Q: What does r2SCAN+rVV10 give for the (011) facet of AgHgSbSe₂ (P2₁/m) (remark: perhaps lowered by a distortion)?
A: The γ_surf is 0.28 J/m2.